1. Re2SSeTe2 [P3m1], on the lattice of W2SSeTe2: DFT-LDA DOS within ~0.2 eV of E_F 0.935 states/eV per atom, maximum atom-resolved spin moment 0.000 μB
2. tetragonal perovskite HfSrO₃: WC computed VBM–CBM gap 4.03 eV; vs lab value: HfSrO3 (cubic perovskite, Pm-3m): band gap 6.1 eV
3. CuAlSSe [R3m], -2.25% biaxial strain in the (11-20) plane, other dimensions held: PET-MAD-S 1.6 (machine-learned potential) lowest optical phonon frequency at Γ (imaginary shown as negative) 58.00 1/cm
4. MoVGe₄ [P2₁/m, monoclinic]: GGA-PBEsol average volume per atom 15.2 A^3/atom